First-principles data

At the PBEsol+D3(BJ)-ATM+SOC level, triclinic C$_2$H$_5$PO$_2$ (P1) (under 4 GPa) shows a calculated VBM–CBM gap of 4.20 eV.